Computed values

ωB97X-D3(BJ) predicts that gaseous ZnCl2(thf) (name: dichloro(tetrahydrofuran)zinc) has a center–ligand internuclear distance R(Zn–Cl) of 2.137 Å, a distance between Zn and O of 2.075 Å, an angle between two Zn–Cl bonds of 149 degrees and a Cl-Zn-O bond angle of 105 degrees.